According to PBEsol on HSE06 geometries, a germanium dopant on an aluminum site paired with a lithium dopant on an aluminum site (GeAl–LiAl) in w-aluminum nitride (charge 0, spin 1/2, about Cs symmetry, nucleus: N with 4 Al at 1.89 to 1.90 Å, 2.88 Å from the atom with the most spin) has a ¹⁴N isotropic hyperfine coupling constant of 2.34 MHz, a dipolar hyperfine coupling T of ¹⁴N (A∥ = A_iso + 2T) of 2.70 MHz, a ¹⁴N NQCC of 0.23 MHz and a Voronoi spin population of the atom of 0.051 electrons.

According to r2SCAN, a copper dopant on a zinc site (CuZn) in zincite (zinc oxide) (total magnetic moment 2 μB for q = +1 and 1 μB for q = 0) (remark: such energies were too low in their lab check) has a classical (Franck-Condon) emission energy for radiative electron capture at charge +1 of 0.79 eV and a vertical photoionization energy for hole emission from charge state +1 of 0.47 eV.

At the DD-PBE0 on HSE06 geometries level, a titanium dopant on a hafnium site paired with the nitrogen interstitial (Ti_{Hf}–N_{i}) in monoclinic hafnium oxide in P21/c (charge 0, spin 1/2, about C1 symmetry, nucleus: Ti with 7 O at 1.94 to 2.54 Å and 1 N at 2.04 Å, part of the defect, 2.04 Å from the atom with the most spin) (remark: transition-metal guests' couplings missed their lab check; this charge is never the stable one; much of the isotropic part may be the PAW potential's error; the orbital term is left out, and may be large) shows a ⁴⁷Ti isotropic hyperfine coupling constant of 1.94 MHz.

According to r2SCAN ΔSCF on r2SCAN+rVV10 geometries, a surface O atom (bonded to 2 Ta, and to Al of the adsorbate; 1.9 Å below the adsorbate-free surface's top heavy atom) beside the adsorbed product of the step O-H* + AlMe2Cl → O-AlMeCl* + CH4 on a-Ta2O5 (4.7 OH/nm²) (surface coverage 0.79 nm⁻²) (remark: its lab check passed, but had no case like this; one small patch, and a learned potential made the glass; the surface is metastable, as it has a lower form; the product may have lower forms) has an EB(O 1s) (adsorbate-free surface E_vac = 0, calibrated to one experimental line) of 535.25 eV, an O 1s binding energy shift relative to the substrate peak of 0.02 eV, an initial-state O 1s chemical shift referenced to the substrate signal of -0.37 eV and a final-state (screening) contribution to the O 1s binding energy shift from the substrate line of 0.39 eV.

At the r2SCAN on HSE06 geometries level, a fluorine dopant on an oxygen site paired with a tungsten dopant on a hafnium site (FO–WHf) in HZO (HfZrO4) in Pc (polar orthorhombic phase, Hf and Zr in alternate (001) planes, charge -1, spin 1, on the O site with 2 Hf and 1 Zr at a mean 2.11 Å, about C1 symmetry, nucleus: F with 1 Zr at 2.29 Å, 1 Hf at 2.30 Å, 1 W at 2.32 Å and 2 O at 2.52 to 2.58 Å, part of the defect, 2.32 Å from the atom with the most spin) (remark: in a test radical the isotropic part was over 25% off the all-electron value) shows a ¹⁹F isotropic hyperfine interaction A_iso of 53.1 MHz and an anisotropic hf coupling A_aniso of ¹⁹F (A∥ = A_iso + 2A_aniso) of 7.26 MHz.

According to r2SCAN+rVV10 on rescaled r2SCAN geometries, H trapped at a vacancy in Ta in P42/mnm (the lowest of the inequivalent Ta sites, H next to 4 Ta) has a binding energy Eb between the vacancy and the H interstitial (zero-point vibrations omitted, positive if binding is favourable) of 0.24 eV and a H–vacancy binding energy (relative to interstitial H, positive for attraction, with r2SCAN ZPE correction) of 0.30 eV.

At the transition-state theory on r2SCAN+rVV10 level, the reaction In-O + NH3 → In-NH2 + H-O of one molecule with one In-O bond in InGaZnO4 with an amorphous structure (at one 2.09 Å bond chosen for a low-lying TS, where the attacked In has 5 O neighbors and the leaving O has 1 Zn and 2 In, at 93° and 132° to the bond) (remark: not checked against measurements; a learned potential made the glass; other bonds change too; may be several orders of magnitude too high; the search is unsure in glasses with a metal; rough, as the saddle's unstable mode wasn't resolved; includes a lasting rearrangement of the glass; a higher saddle may lie on the way; no tunnelling or back reaction) shows a log10 of the number of reactions per bond per second at 25 °C when equilibrated with the gas at 1 bar of -8.0.

At the r2SCAN-D4//ωB97X-D3(BJ) level, the protonolysis reaction Ti(CH3)Cl3 + (CH3)3CNH2 → Ti((CH3)3CNH)(CH3)Cl2 + HCl in the gas phase (remark: the same calculation in ωB97M-V missed its lab check on activation energies; the saddle lies below the separated products) shows a ΔH‡(298 K) relative to separated reactants on the singlet surface of 44.7 kJ mol⁻¹.

According to r2SCAN, AlAs (F-43m) with C on 3.12% of the As sites (6.8×10²⁰ cm⁻³) (periodic array of neutral dopants, at the undoped r2SCAN lattice, no spin-orbit coupling) (remark: the same calculation in HSE06 missed its lab check) has a hole optical mass from rigid-band filling of the pure host to the same carrier concentration of 0.552 m_0 and an unscreened plasma frequency ħω_p (rigid-band model of the undoped host, same hole density) of 1.31 eV.

According to DD-PBE0, an H at an O vacancy site in amorphous In Ge oxide with In and Ge in the atomic ratio 5:1 (at EF = E_CBM, against ½O2 and ½H2) (remark: a learned potential made the glass; not checked against measurements) has a σ of the defect formation energy E^f over all sampled sites for q = +1 of 0.24 eV.

At the HSE06+D3(BJ) level, near-interface V_O, amorphous SiO2 on 1L MoS2 (3.2 Å into the amorphous SiO2 from interface 1, total charge +1, reaction: Si-H-Si → Si-Si + H on a nearby anion) (remark: one path at one site in one model; not checked against measurements) shows an Ea,fwd of 2.22 eV.

According to rev-vdW-DF2 + harmonic transition-state theory, O migration at Ru(0001) (toward the bulk) (weakest-bound atom of a 15.7 atoms/nm² O adlayer (9 per supercell), from its preferred adsorption site to its preferred subsurface site in the top 2.15 Å, others still adsorbed) (remark: not checked against measurements) has a log10 of the rate coefficient in 1/s at 200 °C of -38.1, a log10 of the rate coefficient in 1/s at 300 °C of -29.2 and a log10 of the rate coefficient in 1/s at 400 °C of -22.9.

According to r2SCAN, Ag on Mg's site in MgZn7Se8 in F-43m (an ordered alloy) has an unpaired electron count at charge 0 of 1 and an unpaired electron count at charge -1 of 0.0.

According to RPBE//rev-vdW-DF2, Br loss from SiBrN(CH3)2* to give SiN(CH3)2* and Br* on Si-terminated C49-TiSi2(021) (a axis shortest, b axis longest) (remark: not checked against measurements) has a reaction energy with each species adsorbed separately of -0.61 eV.

According to r2SCAN ΔSCF on r2SCAN+rVV10 geometries, a Hf atom (in C2H7Cl2HfN2; bonded to 2 N and 2 Cl, and to 2 O of the surface) of the adsorbed product of the step O-HfCl3* + Me2NNH2 → O-HfCl2(NHNMe2)* + HCl (earlier: HfCl4 binds at O-H and loses Cl as HCl) on hydroxylated α-cristobalite SiO2(101) (single silanols, 4.9 OH/nm²) (surface coverage 0.61 nm⁻²) (remark: not checked against measurements; the product may have lower forms; less sure for a transition metal in a compound) has a ΔBE(Hf 4f7/2) vs. gas-phase HfCl4 (reference Hf bonded to 4 Cl) of -1.93 eV, an initial-state Hf 4f7/2 chemical shift referenced to Hf bonded to 4 Cl atoms in the free HfCl4 molecule of -1.24 eV and a final-state term of ΔBE(Hf 4f7/2) vs. gas-phase HfCl4 (reference Hf bonded to 4 Cl) of -0.69 eV.

At the r2SCAN level, a palladium dopant on a zinc site (PdZn) in zinc-blende ZnS (remark: the spin is unsure) shows a local magnetic moment on the Pd atom in charge state -1, within its PAW sphere of 0.60 μ_B.

According to harmonic transition-state theory on r2SCAN+rVV10//rev-vdW-DF2, the reaction Co(CH2CHCH2)(CO)3* → Co(CH2CHCH2)(CO)2* + CO* on Si-terminated CoSi2(111) precovered with 5.4 CH3 per nm² (surface cell area 1.49 nm²) (remark: the same calculation in rev-vdW-DF2 missed its lab check on clean surfaces' barriers; the surface itself rearranges; any barrier to entering the layer is left out; only an estimate, as no saddle converged; may be too fast, as any rise to the separated fragments isn't counted) has a decadic logarithm of the reactive sticking coefficient at 300 °C in the absence of blocking by the layer of -0.4.

At the ωB97M-V//ωB97X-D3(BJ) level, gaseous V(NtBu)Br3 (name: tribromo(tert-butylimido)vanadium) shows an energy of the optimised cation relative to the vertically ionised molecule of -0.28 eV and an E(anion//anion) − E(anion//neutral) of -0.51 eV.

According to RPBE//rev-vdW-DF2, the bond scission step SiH2I2* → SiH2I* + I* on the Co/Si-terminated (100) facet of CoSi decorated with Co adatoms at 20.5 nm⁻² (surface cell area 1.17 nm²) (remark: an adsorbed state may be short-lived; further bonds break past the saddle) has an activation barrier for the back reaction starting from separately adsorbed products of 2.56 eV.

According to rev-vdW-DF2, SiH2I adsorbed on Si-terminated tetragonal MoSi2(112) precovered with 4.0 PF3 per nm² (1.24 nm² cell) (remark: the surface itself rearranges; the layer rearranges into a lower form than its reference; an adsorbed state may be short-lived; the layer has a lower arrangement that the search missed; the search may have missed a lower arrangement of the layer) has a net charge of the adsorbed species by Bader analysis of 0.01 e, a ΔΦ (after minus before adsorption) of 0.01 eV and a maximum harmonic vibrational wavenumber of the adsorbate of 2156 cm^-1.

According to harmonic transition-state theory on optB88-vdW//rev-vdW-DF2, conversion of the ring species cyclo[C(CH2CH3)CH2CH2CH2CH]* to cyclo[C(CH2CH3)CH2CH2CHCH]* with release of H* onto Ir(100) (remark: the same calculation in rev-vdW-DF2 missed its lab check on barriers) has a log10 of the rate constant of the forward reaction in s⁻¹ at 200 °C of 9.2, a log10 of the rate constant of the forward reaction in s⁻¹ at 300 °C of 9.9, a log10 of the rate constant of the forward reaction in s⁻¹ at 400 °C of 10.4, a log10 kb (s⁻¹ per site, unit coverages) at 300 °C of 5.5 and a log10 of the reactive sticking coefficient at 300 °C of 0.0.

According to r2SCAN+rVV10, a gain peak (mostly the antisymmetric deformation of CH3 bonded to N; the higher in wavenumber of 2 such) in the infrared difference spectrum (after less before, reacting groups only, field normal to the surface, 20 cm-1 line width) of the step Hf(NMe2)4 → Hf(NMe2)3* + NMe2* on bare GaN(10-10) (cell area 1.0 nm²) (remark: the product may have lower forms) has a harmonic normal-mode frequency of 1509 cm^-1.

According to r2SCAN, a magnesium dopant on an aluminum site paired with a silicon dopant on an aluminum site (MgAl–SiAl) in alpha-alumina in R-3c (ground-state configuration in each charge state) (remark: not checked against measurements) has a P_min (q = 0), lowest principal value of the elastic dipole tensor Pij (P > 0 for expansion) of 1.4 eV, a P2 (q = 0), elastic dipole tensor eigenvalue with P1 ≤ P2 ≤ P3 (positive for expansion) of 1.4 eV and a highest principal component of the elastic dipole tensor, P_max (charge state 0, positive for expansion of the host) of 1.5 eV.

According to r2SCAN+rVV10//rev-vdW-DF2, N2O* dissociation to N2* and O* on the Rh(111) surface with 1.9 preadsorbed EtCp ligands per nm² (surface cell area 1.57 nm²) (remark: not checked against measurements; the slab's lower magnetic state isn't used) has a reaction energy with each species adsorbed separately of -2.34 eV.